DFT results

A random atom in a-InGaZnO<sub>4</sub> model prepared by cooling at 3 K/ps (defect-free) was studied in LAK ΔSCF on r2SCAN geometries (remark: not checked against measurements; a learned potential made the glass), where its core-level In 3d binding-energy shift (relative to its element's mean in the defect-free film, mean over 14 sites) equals -0.09 eV, its core-level In 3d binding-energy shift (relative to its element's mean in the defect-free film, lowest of 14 sites) equals -0.64 eV, its core-level In 3d binding-energy shift (relative to its element's mean in the defect-free film, highest of 14 sites) equals 0.37 eV, its scatter (1σ) of the core-level In 3d binding-energy shift (over 14 sites) equals 0.28 eV, its core-level In 3d binding-energy shift (relative to its element's mean in the defect-free film, mean over the 7 sites where it's bonded to 5 O) equals 0.02 eV and its core-level In 3d binding-energy shift (relative to its element's mean in the defect-free film, mean over the 7 sites where it's bonded to 6 O) equals -0.20 eV.

An In atom (with a share of the trapped electrons; neighbours O at 2.08, 2.31, 2.38 and 2.38 Å; nearest metal Zn at 2.53 Å; 2.63 Å from the defect) at an O vacancy (charge 0; the missing O was bonded to 2 In and 2 Zn; nearest metals Zn at 1.7 Å, In at 2.2 Å, In at 2.6 Å, Zn at 3.0 Å and Ga at 3.1 Å) in amorphous phase of In-Ga-Zn-O with 1:1:2 cation stoichiometry was studied in LAK ΔSCF on r2SCAN geometries (remark: not checked against measurements; a learned potential made the glass), where its core-level In 3d binding-energy shift (relative to its element's mean in the defect-free film) equals -0.41 eV.

An In atom (with a share of the trapped electrons; neighbours O at 2.11, 2.18, 2.35, 2.42 and 2.43 Å; nearest metal Ga at 2.90 Å; 1.76 Å from the defect) at an O vacancy (charge 0; the missing O was bonded to 2 In and 1 Ga; nearest metals Ga at 1.6 Å, In at 1.8 Å, In at 1.9 Å, In at 3.1 Å and Ga at 3.3 Å) in amorphous phase of In-Ga-Zn-O with 4:2:3 cation stoichiometry was studied in r2SCAN ΔSCF (remark: not checked against measurements; a learned potential made the glass), where its core-level In 3d binding-energy shift (relative to its element's mean in the defect-free film) equals -0.07 eV.

Within LAK ΔSCF on r2SCAN geometries, an In atom (with a share of the trapped electrons; neighbours O at 2.24, 2.32, 2.48 and 2.54 Å; H at 2.06 Å; nearest metal In at 2.82 Å; 2.06 Å from the defect) at an O vacancy holding one H (charge -1; as H on metal; the missing O was bonded to 1 In and 2 Zn; nearest metals Zn at 1.8 Å, Zn at 2.0 Å, In at 2.2 Å, In at 3.2 Å and Zn at 3.3 Å) in non-crystalline In-Zn oxide of metal composition In:Zn = 1:2 (remark: not checked against measurements; a learned potential made the glass; it may ionize in a larger cell; metals trap two of the electrons, and in HSE06 such forms are almost never as stable as charge +1; without the cell's charged background, about 0.2 eV higher per unit of positive charge) is found to have a core-level In 3d binding-energy shift (relative to its element's mean in the defect-free film) of -0.03 eV.

An In atom (neighbours O at 2.13, 2.18, 2.24, 2.27 and 2.27 Å; H at 1.84 Å; nearest metal Zn at 2.85 Å; 1.84 Å from the defect) at interstitial H (charge -1; as H on metal; nearest metals In at 1.8 Å, Zn at 2.2 Å, Zn at 2.5 Å, Zn at 3.2 Å and In at 3.3 Å) in amorphous phase of In-Ga-Zn-O with 5:1:6 cation stoichiometry was studied in LAK ΔSCF on r2SCAN geometries (remark: not checked against measurements; a learned potential made the glass; usually not the lowest form at this charge; without the cell's charged background, about 0.2 eV higher per unit of positive charge), where its core-level In 3d binding-energy shift (relative to its element's mean in the defect-free film) equals -0.54 eV.

An In atom (with a share of the trapped electrons; neighbours O at 2.10, 2.23 and 2.26 Å; nearest metal Zn at 2.55 Å; 2.17 Å from the defect) at an O vacancy holding one H (charge -1; as H on metal; the missing O was bonded to 2 In, 1 Ga and 1 Zn; nearest metals Ga at 2.0 Å, In at 2.2 Å, In at 2.2 Å, Zn at 2.3 Å and In at 3.4 Å) in amorphous phase of In-Ga-Zn-O with 5:1:3 cation stoichiometry was studied in HSE06 ΔSCF on r2SCAN geometries (remark: not checked against measurements; a learned potential made the glass; it may ionize in a larger cell; metals trap two of the electrons, and in HSE06 such forms are almost never as stable as charge +1; without the cell's charged background, about 0.2 eV higher per unit of positive charge), where its core-level In 3d binding-energy shift (relative to its element's mean in the defect-free film) equals -0.54 eV.

An In atom (with a share of the trapped electrons; neighbours O at 2.07, 2.12, 2.17 and 2.50 Å; nearest metal In at 2.89 Å; 1.9 Å from the defect) at an O vacancy holding one H (charge -1; as H on metal; the missing O was bonded to 3 In; nearest metals In at 1.4 Å, In at 1.9 Å, In at 2.3 Å, In at 3.1 Å and In at 3.8 Å) in In<sub>2</sub>O<sub>3</sub> (amorphous) was studied in r2SCAN ΔSCF (remark: not checked against measurements; a learned potential made the glass; metals trap two of the electrons, and in HSE06 such forms are almost never as stable as charge +1; without the cell's charged background, about 0.2 eV higher per unit of positive charge), where its core-level In 3d binding-energy shift (relative to its element's mean in the defect-free film) equals -0.37 eV.

Within HSE06 ΔSCF on r2SCAN geometries, an In atom (with a share of the trapped electrons; neighbours O at 2.15 and 2.55 Å; H at 2.34 Å; nearest metal Zn at 2.95 Å; 2.34 Å from the defect) at an O vacancy holding one H (charge -1; as H on metal; the missing O was bonded to 1 In, 1 Ga and 1 Zn; nearest metals In at 2.2 Å, In at 2.6 Å, Ga at 3.3 Å, Zn at 3.6 Å and Ga at 3.8 Å) in amorphous In-Ga-Zn oxide (In:Ga:Zn = 2:1:1) (remark: not checked against measurements; a learned potential made the glass; it may ionize in a larger cell; metals trap two of the electrons, and in HSE06 such forms are almost never as stable as charge +1; includes a lasting rearrangement of the glass; without the cell's charged background, about 0.2 eV higher per unit of positive charge) is found to have a core-level In 3d binding-energy shift (relative to its element's mean in the defect-free film) of -0.60 eV.